rev-vdW-DF2 run on an adlayer of NiCp on Ni/Si-terminated NiSi(111), 1.16 nm² cell (remark: a forced packing, past saturation) finished: work function (5.2 per nm²) = 4.63 eV, mean Bader charge per adsorbate (5.2 per nm²) = -0.29 e
r²SCAN+rVV10 run on initially clean W(110) after adsorption of 10.6 Cl atoms per nm², periodic surface cell, 0.85 nm² in area (remark: this method missed its lab check on level shifts) finished: work function = 5.08 eV, change in work function from the unmodified surface = 0.14 eV
RPBE on rescaled r²SCAN geometries run on CoSi [P213], free-standing 0.44 nm thick (100) film, 8 atomic layers, both faces Co/Si-terminated and cut 0.87 Å above the next Co/Si layer (remark: this method missed its lab check on elements' work functions; the relaxation wasn't fully converged) finished: work function = 4.50 eV
PBEsol on rescaled r²SCAN geometries run on tetragonal molybdenum disilicide [I4/mmm, #139], freestanding nanowire (growth direction [100], diameter 1.06 nm), 21 atoms per unit cell, composition Mo7Si14 (remark: this method missed its lab check on elements' work functions) finished: work function = 4.74 eV
r²SCAN+rVV10 run on Ru(0001), with a quarter layer of O in hcp hollows (2×2), after adsorbing 7.9 F per nm², 1.01 nm² cell (remark: this method missed its lab check on level shifts) finished: work function = 7.36 eV, change in work function from the unmodified surface = 2.07 eV
rev-vdW-DF2 run on adlayer of Cp on Al-terminated γ-TiAl(110), slab area 1.83 × 10⁻¹⁴ cm² per cell finished: work function (3.8 per nm²) = 4.18 eV, mean Bader charge per adsorbate (3.8 per nm²) = -0.75 e, work function (4.4 per nm²) = 4.16 eV, mean Bader charge per adsorbate (4.4 per nm²) = -0.75 e
PBEsol on rescaled r²SCAN geometries run on cubic molybdenum [Im-3m, #229], suspended (110)-oriented film, 2.23 nm in thickness,, 10 ML thick (remark: this method missed its lab check on elements' work functions) finished: work function = 4.66 eV
rev-vdW-DF2 run on an adlayer of CH3O on Si-terminated Mo5Si3(110), 1.01 nm² cell (remark: the surface itself rearranges; at best metastable in rev-vdW-DF2) finished: work function (11.9 per nm²) = 2.59 eV, mean Bader charge per adsorbate (11.9 per nm²) = -0.76 e